We ran HSE06 hybrid DFT on F5 Fr2 Zn1 (P4/mmm) and found that its formation energy per atom is -2.2 eV per atom.
We ran DFT (PBEsol) on Hf3ZrV2N6 (P-6m2) (remark: without LO-TO splitting) and found that its maximum zone-center phonon frequency (no LO-TO splitting) is 667 cm⁻¹.
When Ag1 Bi1 Cr2 F8 (I422) is calculated with DFT (PBEsol), the lowest q = 0 optical phonon frequency ν_opt (minus sign if imaginary) is 63.79 cm⁻¹.
We ran r2SCAN meta-GGA on S1 Se3 Ta1 W1 (Pm) (biaxial ε∥ = -1.5%, (001) plane) and found that its calculated band-gap energy is 0.0 eV.
We ran HSE06 hybrid DFT on As1 B1 Si2 (I-42d) (under an applied pressure of 3 GPa) and found that its calculated band-gap energy is 0.6 eV.
We ran r²SCAN0 on Ag2 K1 O4 Rb1 (Amm2) (under an applied pressure of 2.5 GPa) and found that its calculated band-gap energy is 3.5 eV.
When cubic perovskite BaMoO3 (Pm-3m) (biaxial ε∥ = +2.4%, (001) plane) is calculated with r2SCAN meta-GGA (remark: doubtful), the ΔE vs. the undeformed cell is 14.82 meV atom⁻¹.
We ran BEEF-vdW on O10 Ta1 V3 (P1) and found that its formation energy per atom is -2.4 eV per atom.